First-principles data

Zr6O2N [Pnnm], interstitial Cl
functional: r2SCAN meta-GGA
net spin moment change of the simulation cell after inserting one chlorine atom: 0.00 μB

Sc3Zr5N8 (scandium zirconium nitride) [R-3m, No. 166], point defect Cl_{i}
functional: r2SCAN meta-GGA
net spin moment change of the simulation cell after inserting one chlorine atom: 0.00 μB

Zr4MoC5 (zirconium molybdenum carbide) [R-3m, No. 166], point defect Cl_{i}
functional: r2SCAN meta-GGA
net spin moment change of the simulation cell after inserting one chlorine atom: 0.00 μB

ordered InAs0.5P0.5 [P-4m2, No. 115], point defect Cl_{i}
functional: r²SCAN+rVV10
net spin moment change of the simulation cell after inserting one chlorine atom: 0.00 μB

Sc3RhO [Cmcm], interstitial Cl
functional: DFT (PBEsol)
net spin moment change of the simulation cell after inserting one chlorine atom: 0.00 μB

Y2HfN3 (yttrium hafnium nitride) [Immm, No. 71], point defect Cl_{i}
functional: r2SCAN meta-GGA
net spin moment change of the simulation cell after inserting one chlorine atom: 0.00 μB

Sr4Ti3O10 (strontium titanium oxide) [I4/mmm, No. 139], point defect Cl_{i}
functional: r2SCAN meta-GGA
net spin moment change of the simulation cell after inserting one chlorine atom: 1 μB

IrGe (iridium germanide) [Pnma, No. 62], point defect Cl_{i}
functional: r2SCAN meta-GGA
net spin moment change of the simulation cell after inserting one chlorine atom: 0.00 μB

Mo3Zn3N (molybdenum zinc nitride) [Fd-3m, No. 227], point defect Cl_{i}
functional: r2SCAN meta-GGA
net spin moment change of the simulation cell after inserting one chlorine atom: 0.00 μB